Computed values

With DFT-PBEsol, we obtain for tetragonal SrMg<sub>2</sub>Rh<sub>2</sub> (100) (space group #127) (film 11.6 angstroms in thickness) a N(E) within ~0.2 eV of E<sub>F</sub> of 0.633 states/eV per atom.
With optPBE-vdW, we obtain for the (10-10) surface of hexagonal FeB<sub>2</sub> (iron diboride) (space group #194) (film 9.6 angstroms in thickness) a N(E) within ~0.2 eV of E<sub>F</sub> of 0.397 states/eV per atom, a spin polarization near the Fermi level of -11.08 % and a largest single-site spin moment (m<sub>max</sub>) of 0.728 Bohr magnetons.
Calculations on monoclinic Pd<sub>5</sub>Au<sub>2</sub>Zn<sub>2</sub> (010) (space group #12) (film 6.0 angstroms in thickness) with DFT-PBEsol yield a N(E) within ~0.2 eV of E<sub>F</sub> of 0.692 states/eV per atom.
With DFT-PBEsol, we obtain for a slab cut parallel to the (100) plane of LaPdGaAl<sub>2</sub> (film thickness ca. 9 Å, Miller indices {100} referred to the underlying tetragonal lattice) a N(E) within ~0.2 eV of E<sub>F</sub> of 0.674 states/eV per atom.